VS2/single-layer GaS contact by r2SCAN+rVV10 with HSE06 band edges (remark: this method failed a lab check: a barrier's change between two contacts, against spectra) → n-type Schottky barrier 1.92 eV, p-type Schottky barrier 1.35 eV
Fe(110) on Pb-ended PbTiO3(100) (tetragonal perovskite structure) by r2SCAN+rVV10 with HSE06 band edges → n-type Schottky barrier 0.830 eV
HfSiS/single-layer MoSi2N4 contact by r2SCAN+rVV10 with HSE06 band edges (remark: this method failed a lab check: a barrier's change between two contacts, against spectra) → n-type Schottky barrier 1.18 eV, p-type Schottky barrier 1.20 eV
TaTe2 (20-1)/LiBr (100) contact by r2SCAN+rVV10 with HSE06 band edges (remark: this method failed a lab check: a barrier's change between two metals on one substrate) → n-type Schottky barrier 3.85 eV, p-type Schottky barrier 2.28 eV
Cu (110)/MgCl2 (0001) contact by r2SCAN+rVV10 with HSE06 band edges (remark: this method failed a lab check: a barrier's change between two metals on one substrate) → n-type Schottky barrier 1.69 eV, p-type Schottky barrier 5.32 eV
α-FeSi2/GaP (110) Schottky junction by r2SCAN with HSE06 band edges (remark: this method failed a lab check: a barrier's change between two contacts on one III–V crystal; this method failed a lab check: a barrier's change between two nitrides or other such compounds on Si or Ge) → n-type Schottky barrier 1.11 eV, p-type Schottky barrier 1.12 eV
TiN/CdSe (10-10) Schottky junction by r2SCAN with HSE06 band edges (remark: this method failed a lab check: a barrier's change between two contacts on one III–V crystal; this method failed a lab check: a barrier's change between two nitrides or other such compounds on Si or Ge) → n-type Schottky barrier -0.112 eV, p-type Schottky barrier 1.53 eV
MgB2 (10-11)/hexagonal BN (0001) contact by r2SCAN+rVV10 with HSE06 band edges (remark: this method failed a lab check: a barrier's change between two metals on one substrate) → n-type Schottky barrier 1.94 eV, p-type Schottky barrier 3.58 eV
AuZn (110)/LiO (11-20) contact by r2SCAN+rVV10 with HSE06 band edges (remark: this method failed a lab check: a barrier's change between two metals on one substrate) → n-type Schottky barrier 1.44 eV, p-type Schottky barrier 2.92 eV
Ti3SiC2/In2AsP (001) Schottky junction by r2SCAN with HSE06 band edges (remark: this method failed a lab check: a barrier's change between two contacts on one III–V crystal; this method failed a lab check: a barrier's change between two nitrides or other such compounds on Si or Ge) → n-type Schottky barrier -0.197 eV, p-type Schottky barrier 0.948 eV
MoSi2 (001)/BeTe (100) contact, coincidence cell 2 by r2SCAN+rVV10 with HSE06 band edges (remark: this method failed a lab check: a barrier's change between two metals on one substrate) → n-type Schottky barrier 1.59 eV, p-type Schottky barrier 0.791 eV
Fm-3m Pt(100) on Fm-3m CaSe(100) by r2SCAN+rVV10 with HSE06 band edges (remark: this method failed a lab check: a barrier's change between two metals on one substrate) → n-type Schottky barrier 1.46 eV, p-type Schottky barrier 1.39 eV
Ta3S2 (010)/AlN (11-20) contact by r2SCAN+rVV10 with HSE06 band edges (remark: this method failed a lab check: a barrier's change between two metals on one substrate) → n-type Schottky barrier 3.92 eV, p-type Schottky barrier 1.73 eV
Rh (111) on a MgCO3 (10−14) substrate by r2SCAN+rVV10 with HSE06 band edges → n-type Schottky barrier 3.03 eV
Ti2CCl2/single-layer MoTe2 contact by r2SCAN+rVV10 with HSE06 band edges (remark: this method failed a lab check: a barrier's change between two contacts, against spectra) → n-type Schottky barrier 0.845 eV, p-type Schottky barrier 0.531 eV
TbHg (110)/AlP (110) contact by r2SCAN+rVV10 with HSE06 band edges (remark: this method failed a lab check: a barrier's change between two metals on one substrate; 4f levels left out) → n-type Schottky barrier 0.442 eV, p-type Schottky barrier 1.82 eV